Formula, Space group, Case, Method, Remark, Result
diamond (carbon), -, "substitutional Cr (Cr(C)), charge -1, spin 1/2, about D2d symmetry, nucleus: C with 4 C at 1.50 to 1.56 Å, 2.57 Å from the atom with the most spin, mean of 8 alike", DD-PBE0 on HSE06 geometries, -, "A_iso(¹³C) 4.35 MHz; dipolar part of the ¹³C hyperfine interaction, (A∥ − A_iso)/2 1.35 MHz; ∫(ρ↑ − ρ↓) dV over the atom's Voronoi cell 0.004 electrons"
4H-silicon carbide, P63mc, "C-Mg pair (C(Si)–Mg(Si)), 4H polytype, charge 0, spin 1, on the hexagonal site of Si and the quasi-cubic site of Si, about C1 symmetry, nucleus: C with 3 Si at 1.85 to 1.86 Å, with the most spin", r²SCAN on HSE06 geometries, the ground state is unsure; in a test radical the isotropic part was over 25% off the all-electron value, "A_iso(¹³C) 73.9 MHz; dipolar part of the ¹³C hyperfine interaction, (A∥ − A_iso)/2 30.5 MHz"
baddeleyite-type hafnium oxide, -, "C-S pair (C(O)–S(O)), charge -1, spin 1/2, on the O site with 4 Hf at a mean 2.20 Å and the O site with 3 Hf at a mean 2.08 Å, about C1 symmetry, nucleus: C with 4 Hf at 2.17 to 2.26 Å and 1 S at 2.39 Å, part of the defect and with the most spin", r²SCAN on HSE06 geometries, this charge is never the stable one; in a test radical the isotropic part was over 25% off the all-electron value, "A_iso(¹³C) 83.2 MHz; dipolar part of the ¹³C hyperfine interaction, (A∥ − A_iso)/2 46.9 MHz"
HZO, Pc, "C-C pair (C(O)–C(O)), polar orthorhombic phase, Hf and Zr in alternate (001) planes, charge +1, spin 1/2, on the O site with 2 Hf and 2 Zr at a mean 2.19 Å and the O site with 2 Hf and 2 Zr at a mean 2.19 Å, about C1 symmetry, nucleus: C with 1 C at 1.30 Å, 2 Zr at 2.27 to 2.32 Å and 2 Hf at 2.52 to 2.89 Å, part of the defect, 1.3 Å from the atom with the most spin", PBEsol on HSE06 geometries, this charge is never the stable one, "A_iso(¹³C) -5.54 MHz; dipolar part of the ¹³C hyperfine interaction, (A∥ − A_iso)/2 18.5 MHz; ∫(ρ↑ − ρ↓) dV over the atom's Voronoi cell 0.212 electrons"
aluminum nitride, -, "C-Mg pair (C(N)–Mg(Al)), charge 0, spin 1, about Cs symmetry, nucleus: C with 3 Al at 1.95 to 2.03 Å and 1 Mg at 2.24 Å, part of the defect and with the most spin", r²SCAN on HSE06 geometries, the ground state is unsure; in a test radical the isotropic part was over 25% off the all-electron value, "A_iso(¹³C) 66.8 MHz; dipolar part of the ¹³C hyperfine interaction, (A∥ − A_iso)/2 -30.0 MHz"
gallium arsenide, -, "C-Ga pair (C(As)–Ga(As)), charge 0, spin 1/2, about Cs symmetry, nucleus: C with 4 Ga at 1.98 to 2.07 Å, part of the defect, 4.34 Å from the atom with the most spin", PBEsol on HSE06 geometries, probably depends on the cell's size, "A_iso(¹³C) -0.32 MHz; dipolar part of the ¹³C hyperfine interaction, (A∥ − A_iso)/2 0.21 MHz; ∫(ρ↑ − ρ↓) dV over the atom's Voronoi cell 0.001 electrons"
α-alumina, R-3c, "C-Mg pair (C(Al)–Mg(Al)), charge +2, spin 1, about C1 symmetry, nucleus: C with 3 O at 1.29 to 1.30 Å, part of the defect, 2.83 Å from the atom with the most spin", PBEsol on HSE06 geometries, -, "A_iso(¹³C) -0.27 MHz; dipolar part of the ¹³C hyperfine interaction, (A∥ − A_iso)/2 0.42 MHz; ∫(ρ↑ − ρ↓) dV over the atom's Voronoi cell 0.001 electrons"